CrIn (Fd-3m) / HSE06 / formation energy from the elements 0.07 eV per atom
CdTe (P6<sub>4</sub>22, hexagonal) / SevenNet-l3i5 (machine-learned potential) / formation energy from the elements -0.37 eV per atom [experiment: CdTe (F-43m): formation enthalpy = -24 kcal/mol (300 K)]